Compound; System; Functional; Remark; Result
hydrogenated amorphous silicon nitride (a-SiN:H, 20 at.% H, Si₄₄N₆₂H₂₆ supercell); reaction Si-N + NH3 → Si-NH2 + H-N of one molecule with one Si-N bond, at one 1.75 Å bond picked as typical, with the attacked Si bonded to 4 N, and the leaving N to 3 Si at angles of 116° and 125° to the bond; r²SCAN on r²SCAN+rVV10 geometries; "barely checked against measurements; the glass is a bond-switching model; probably about 0.2 eV too low, to judge by coupled cluster on molecules; the attacked bond doesn't fully break"; "energy of the activated complex relative to the free gas and the bare glass 3.14 eV; energy barrier relative to the most stable pre-reaction complex at the bond 3.11 eV"
bare ruthenium(0001); "reaction TiCl4 → TiCl3* + Cl* at a full inhibitor layer of acetylacetone (enol) (bound by Hacac → C5H7O2* + ½ H2; 2.5 per nm²), less one molecule per cell,, 1.57 nm² cell"; rev-vdW-DF2//r²SCAN+rVV10; "not checked against measurements; from a constrained structure, not a true saddle; other bonds change too"; "transition-state energy referenced to the reactants at infinite separation -1.83 eV; ΔETS, inhibited minus uninhibited surface, each at its best site 0.94 eV"
Si₃N₄ in the amorphous state; reaction Si-N + H2 → Si-H + H-N of one molecule with one Si-N bond, at one 1.74 Å bond picked as typical, with the attacked Si bonded to 4 N, and the leaving N to 3 Si at angles of 109° and 130° to the bond; rev-vdW-DF2 on r²SCAN+rVV10 geometries; "barely checked against measurements; a learned potential made the glass; probably about 0.2 eV too low, to judge by coupled cluster on molecules; the attacked bond doesn't fully break"; "energy of the activated complex relative to the free gas and the bare glass 2.15 eV; energy barrier relative to the most stable pre-reaction complex at the bond 1.45 eV"
a-SiO₂ (4.1 OH/nm²); "reaction O-H* + MoCl5 → O-MoCl4* + HCl at a full inhibitor layer of 1,2,4-triazole (bound by triazole + OH* → C2H2N3* + H2O; 3.4 per nm²), 1.45 nm² cell"; HSE06-D3(BJ)//r²SCAN+rVV10; "not checked against measurements; one patch of a glass that a learned potential made; the slab has a lower form"; "transition-state energy referenced to the reactants at infinite separation 2.25 eV; activation barrier from the adsorbed state 3.78 eV; ΔETS, inhibited minus uninhibited surface, each at its best site 2.76 eV; adsorbed-product state energy with respect to the isolated reactants 0.38 eV; E(separated products) − E(separated reactants) 0.83 eV"
a-InGaZnO₄ (6.9 OH/nm²); "reaction O-[C3H9Si]* + HfCl4 → O-HfCl3* + [C3H9Si]Cl at a full inhibitor layer of (dimethylamino)trimethylsilane (bound by SiMe3(NMe2) + H* → SiC3H9* + C2H7N; 3.4 per nm²), 1.16 nm² cell"; optB88-vdW//r²SCAN+rVV10; "not checked against measurements; one patch of a glass that a learned potential made; the slab has a lower form"; "transition-state energy referenced to the reactants at infinite separation 1.50 eV; activation barrier from the adsorbed state 1.99 eV; adsorbed-product state energy with respect to the isolated reactants 1.42 eV; E(separated products) − E(separated reactants) -0.02 eV"
amorphous Al2O3; reaction Al-O + HF → Al-F + H-O of one molecule with one Al-O bond, at one 1.88 Å bond picked for a low transition state, with the attacked Al bonded to 5 O, and the leaving O to 3 Al at angles of 94° and 131° to the bond; PBE0-D3(BJ) on r²SCAN+rVV10 geometries; "barely checked against measurements; a learned potential made the glass; probably about 0.2 eV too low, to judge by coupled cluster on molecules; the search is unsure in glasses with a metal"; energy of the activated complex relative to the free gas and the bare glass -0.42 eV
amorphous SiCN:H with a hydrogen content of 39 at.% (simulation cell Si₃₆N₂₂C₂₈H₅₄); reaction Si-H + HF → Si-F + H2 of one molecule with one Si-H bond, at one 1.49 Å bond picked as typical, with the attacked Si bonded to 1 H and 3 C, and the leaving H to 1 Si; PBE0-D3(BJ) on r²SCAN+rVV10 geometries; "barely checked against measurements; the glass is a bond-switching model; probably about 0.2 eV too low, to judge by coupled cluster on molecules"; "energy of the activated complex relative to the free gas and the bare glass 1.33 eV; energy barrier relative to the most stable pre-reaction complex at the bond 1.67 eV"
bare tungsten(110); "reaction Ru(EtCp)2 → C14H17Ru* + H* (by C-H scission; Ru(EtCp)2 = bis(ethylcyclopentadienyl)ruthenium) at a full inhibitor layer of trimethoxy(propyl)silane (bound by Si(nPr)(OMe)3 → SiC5H13O2* + CH2O* + ½ H2; 2.0 per nm²), less one molecule per cell,, 1.48 nm² cell"; optB88-vdW//r²SCAN+rVV10; "not checked against measurements; the reference layer relaxed to a lower form"; "transition-state energy referenced to the reactants at infinite separation -1.26 eV; activation barrier from the adsorbed state 0.42 eV; ΔETS, inhibited minus uninhibited surface, each at its best site 1.86 eV; adsorbed-product state energy with respect to the isolated reactants -2.14 eV"
a-HfO₂ (6.7 OH/nm²); "reaction O-H* + Hf(OtBu)4 → O-Hf(OtBu)3* + tBuOH (Hf(OtBu)4 = tetrakis(tert-butoxo)hafnium) at a full inhibitor layer of (dimethylamino)trimethylsilane (bound by SiMe3(NMe2) + H* → SiC3H9* + C2H7N; 2.5 per nm²), less one molecule per cell,, 1.19 nm² cell"; rev-vdW-DF2//r²SCAN+rVV10; "not checked against measurements; one patch of a glass that a learned potential made"; "transition-state energy referenced to the reactants at infinite separation 0.55 eV; ΔETS, inhibited minus uninhibited surface, each at its best site 2.06 eV; adsorbed-product state energy with respect to the isolated reactants 0.37 eV; E(separated products) − E(separated reactants) -0.14 eV"
bare copper(111); "reaction Ru(tmm)(CO)3 → Ru(tmm)(CO)2* + CO* (Ru(tmm)(CO)3 = tricarbonyl(trimethylenemethane)ruthenium) at a full inhibitor layer of benzotriazole (bound by benzotriazole → C6H4N3* + ½ H2; 4.7 per nm²), less one molecule per cell,, 1.48 nm² cell"; rev-vdW-DF2//r²SCAN+rVV10; "not checked against measurements; the inhibitors move aside, over an unknown barrier"; "transition-state energy referenced to the reactants at infinite separation 1.95 eV; activation barrier from the adsorbed state 2.42 eV; ΔETS, inhibited minus uninhibited surface, each at its best site 2.02 eV; adsorbed-product state energy with respect to the isolated reactants 1.91 eV"
bare molybdenum(110); "reaction Mo(CO)6 → Mo(CO)5* + CO* at a full inhibitor layer of trimethylamine (bound by NMe3 → C3H8N* + ½ H2; 3.3 per nm²), 1.54 nm² cell"; r²SCAN+rVV10; "not checked against measurements; the top may be a constrained point on the way into the layer"; "transition-state energy referenced to the reactants at infinite separation -0.56 eV; ΔETS, inhibited minus uninhibited surface, each at its best site 4.75 eV"
threefold-coordinated (sp²) amorphous BN; reaction B-N + HF → B-F + H-N of one molecule with one B-N bond, at one 1.46 Å bond picked for a low transition state, with the attacked B bonded to 3 N, and the leaving N to 3 B at angles of 95° and 139° to the bond; rev-vdW-DF2 on r²SCAN+rVV10 geometries; "barely checked against measurements; the glass is a bond-switching model; probably about 0.2 eV too low, to judge by coupled cluster on molecules; the highest of 2 saddles"; energy of the activated complex relative to the free gas and the bare glass -0.53 eV